Calculated properties

- HfAl, (110)-oriented slab, thickness: approx. 12 Å: DFT-LDA density of states within about 0.2 eV of the Fermi level 0.937 states/eV per atom
- NiCu₂Al (100) [I4/mmm], 3.5 Å thick film: GGA-PBEsol density of states within about 0.2 eV of the Fermi level 0.642 states/eV per atom
- SrRuGa (101) [P4/nmm], 7.5 Å thick film: optB88-vdW (remark: doubtful) density of states within about 0.2 eV of the Fermi level 0.487 states/eV per atom
- Ta₂CN (112̄0) [P6̄m2], 4.5 Å thick film: optB88-vdW density of states within about 0.2 eV of the Fermi level 0.756 states/eV per atom
- Ti₄AgZn, (110)-oriented slab, approximately 8 Å thick, with Cu on the outermost Ag sites: r2SCAN meta-GGA density of states within about 0.2 eV of the Fermi level 0.769 states/eV per atom, spin polarisation near the Fermi level 28.67 %, largest spin moment on one atom 1.141 μB
- HfPd₄Zn₅ (101) [P4/mmm], 9.1 Å thick film: r2SCAN+SOC density of states within about 0.2 eV of the Fermi level 0.487 states/eV per atom
- PtZn₃ [I4/mmm]: r2SCAN+SOC density of states within about 0.2 eV of the Fermi level 0.268 states/eV per atom
- Al₂C [P3̄m1]: OFR2 density of states within about 0.2 eV of the Fermi level 0.145 states/eV per atom
- Ta₄Ru₃Al (110) [P4/mmm], 4.2 Å thick film: HSEsol density of states within about 0.2 eV of the Fermi level 0.742 states/eV per atom
- SrPd₄Bi₂ (100) [P4₂/mnm], 12.3 Å thick film: GGA-PBEsol (remark: doubtful) density of states within about 0.2 eV of the Fermi level 0.588 states/eV per atom
- ZrNb2C3 [Immm], (010) surface, 6.8 Å film: r2SCAN meta-GGA density of states within about 0.2 eV of the Fermi level 0.241 states/eV per atom
- Nb₄Au (001) [C2/m], 16.2 Å thick film: r2SCAN meta-GGA density of states within about 0.2 eV of the Fermi level 0.917 states/eV per atom
- Nb4AlGeC2 [P-6m2], (11-20) surface, 6.3 Å film: r2SCAN meta-GGA (remark: doubtful) density of states within about 0.2 eV of the Fermi level 0.494 states/eV per atom
- PtTa₂S₆ [C2/m], isolated sheet, 1-layer: rev-vdW-DF2 density of states within about 0.2 eV of the Fermi level 0.136 states/eV per atom
- Ru₂Ni₂Cu (110) [I4/mmm], 3.7 Å thick film: BEEF-vdW density of states within about 0.2 eV of the Fermi level 1.536 states/eV per atom
- Sc₂Pt₄AlGe (010) [Amm2], 7.0 Å thick film: GGA-PBEsol density of states within about 0.2 eV of the Fermi level 0.456 states/eV per atom
- TiCuGeSi (100) [P4/nmm], 5.4 Å thick film: DFT-LDA density of states within about 0.2 eV of the Fermi level 0.647 states/eV per atom
- LaYGe₃ [Cmcm]: r2SCAN meta-GGA density of states within about 0.2 eV of the Fermi level 0.525 states/eV per atom
- Ag₂CuSnSe₄ (100) [I4̄], 8.8 Å thick film: r2SCAN+D3(BJ) density of states within about 0.2 eV of the Fermi level 0.499 states/eV per atom
- PdGeBi (001) [C2/m], 15.0 Å thick film: DFT-LDA density of states within about 0.2 eV of the Fermi level 0.430 states/eV per atom
- Hf₄FeSi (101) [P4/mcc], 8.2 Å thick film: GAM density of states within about 0.2 eV of the Fermi level 1.064 states/eV per atom
- YNiIn (101̄0) [P6̄2m], 12.7 Å thick film: GGA-PBEsol density of states within about 0.2 eV of the Fermi level 0.877 states/eV per atom
- Sc₃MnC₃ (001) [Cmcm], 11.7 Å thick film: GGA-PBEsol density of states within about 0.2 eV of the Fermi level 0.564 states/eV per atom
- ZrIn₃ (100) [I4/mmm], 4.2 Å thick film: MS-B86bl density of states within about 0.2 eV of the Fermi level 0.888 states/eV per atom
- Mg₂Sc₂Co (110) [I4/mmm], 8.8 Å thick film: GGA-PBEsol (remark: doubtful) density of states within about 0.2 eV of the Fermi level 0.679 states/eV per atom
- LaNi2SnP [P4/nmm], (100) surface, 4.3 Å film: HSE06 hybrid DFT (remark: doubtful) density of states within about 0.2 eV of the Fermi level 0.551 states/eV per atom
- La₄CuZn (110) [P4/mmm], 5.2 Å thick film: WC density of states within about 0.2 eV of the Fermi level 1.406 states/eV per atom
- ScZrPtPd [F-43m], (110) surface, 9.3 Å film: r2SCAN meta-GGA density of states within about 0.2 eV of the Fermi level 0.826 states/eV per atom
- Sr₄ZnIn, (110)-oriented slab, approximately 8 Å thick, with Al on the outermost In sites: r2SCAN meta-GGA density of states within about 0.2 eV of the Fermi level 0.845 states/eV per atom
- WRhPt [Imm2]: BLYP density of states within about 0.2 eV of the Fermi level 0.596 states/eV per atom, mean Fermi velocity 5.871 10⁵ m/s
- copper(I) telluride [Cmcm]: rVV10 density of states within about 0.2 eV of the Fermi level 0.457 states/eV per atom
- V₄C₂PS [P6̄m2]: r2SCAN meta-GGA density of states within about 0.2 eV of the Fermi level 0.544 states/eV per atom, shear modulus (Hill average) 139.9 GPa, Young's modulus (Hill average) 346.9 GPa, elastic constant C11 380.7 GPa, elastic constant C12 112.5 GPa, elastic constant C13 159.1 GPa